Computed values

compound; symmetry; functional; remark; mean electron effective mass [electron masses]
monoclinic ordered BaSi0.5Ge0.5O3; P21; DFT-r2SCAN; -; 0.44
tetragonal BeCdGe2As4; I-4; rMGGAC; -; 0.24
rhombohedral Pb2BiNbO6; R3; DFT-r2SCAN; -; 0.87
triclinic KGaGeSeS3; P1; PBEsol+D3(BJ); -; 0.75
tetragonal Zn2OSe; I-42d; v2-sregTM; -; 0.11
In4PAs2Sb; P-42m; DFT-HSE06; doubtful: the gap is so narrow that the bands may be inverted; 0.02
Li2BaZrO4; I-42m; DFT-PBEsol; -; 0.68
monoclinic Rb2CAs2; C2/m; MVS; doubtful; 1.22
rhombohedral Ge2O3; R-3; DFT (LDA); -; 1.28
monoclinic Rb2HfCl2I4; C2/m; vdW-DF-cx; doubtful; 1.29
LiCuSc2Te4; I-42m; MVS; -; 1.32
Ta2Nb2Co4SiGe3; I-42m; HLE17; doubtful; 1.32
InAsO4; Cmcm; mBJ; -; 0.40
tetragonal ordered Sn0.25Si0.75O2; P-4; r2SCAN-L; -; 0.79
rhombohedral LaAsO3; R3m; DFT-r2SCAN; -; 1.01
Ca4CdCuO6; C2/m; v2-sregTM; -; 2.00
tetragonal NaCd2GaO4; I-42m; WC; doubtful: it relaxed to a cell whose proportions differ from the given one's by over 8%; 0.18
monoclinic HgZn2S3; C2; DFT-r2SCAN; -; 0.20
monoclinic OsRuFe2P8; C2/m; WC; -; 1.17
triclinic SrAg2SiS3Se; P1; optPBE-vdW; -; 0.24
CuZn2AlTe4; I-42m; DFT-r2SCAN; -; 0.13
orthorhombic RbNaAuAs; Ama2; r2SCAN+D4; -; 0.38
BaAcGaO4; I4mm; TASK; -; 0.54
trigonal Ag3Al2GaSe6; P31m; mTASK; doubtful; 0.38